Calculated properties

r2SCAN, of the electrons alone, at long wavelengths run on Li3NbS4 (No. 215) finished: RI = 1.720, n_max − n_min = 0.000
r2SCAN, of the electrons alone, at long wavelengths run on CuVO3 (R3c) finished: RI = 4.179, n_max − n_min = 1.562
r2SCAN, of the electrons alone, at long wavelengths run on bismuth magnesium titanate (No. 14) finished: RI = 2.555, n_max − n_min = 0.071
r2SCAN, of the electrons alone, at long wavelengths run on LuGeF7 (No. 176) finished: RI = 1.479, n_max − n_min = 0.011
PBEsol, of the electrons alone, at long wavelengths run on Th2Si(P2O7)3 (P-1) finished: RI = 1.669, n_max − n_min = 0.059
r2SCAN, of the electrons alone, at long wavelengths run on cotunnite-type zirconia (No. 62) finished: RI = 2.401, n_max − n_min = 0.038 [experimental value: ZrO2 (baddeleyite, P21/c): size of the birefringence = 0.07 (single crystal, at 589 nm); ZrO2 (phase not stated): refractive index = 2.13]
PBE, of the electrons alone run on sodium bismuth fluoride (No. 123) finished: RI = 1.667, n_max − n_min = 0.182
r2SCAN, of the electrons alone, at long wavelengths run on LiBr(ClO2) (C2/m) finished: RI = 1.692, n_max − n_min = 0.533
r2SCAN, of the electrons alone, at long wavelengths run on Ba2ZrS4 (No. 139) finished: RI = 2.524, n_max − n_min = 0.134
PBEsol, of the electrons alone run on TaReO6 (No. 146) finished: RI = 2.634, n_max − n_min = 0.123
r2SCAN, of the electrons alone, at long wavelengths run on NaLiUO4 (No. 62) finished: RI = 2.005, n_max − n_min = 0.325
r2SCAN, of the electrons alone, at long wavelengths run on calcium metavanadate (No. 139) finished: RI = 2.221, n_max − n_min = 0.540
r2SCAN, of the electrons alone, at long wavelengths run on sodium gallate (No. 166) finished: RI = 1.818, n_max − n_min = 0.175
r2SCAN, of the electrons alone, at long wavelengths run on RaZrO3 (No. 221) finished: RI = 2.135, n_max − n_min = 0.000
r2SCAN, of the electrons alone, at long wavelengths run on Sr3As14 (No. 14) finished: RI = 3.222, n_max − n_min = 0.277
r2SCAN, of the electrons alone, at long wavelengths run on Na2WS4 (No. 121) finished: RI = 2.029, n_max − n_min = 0.017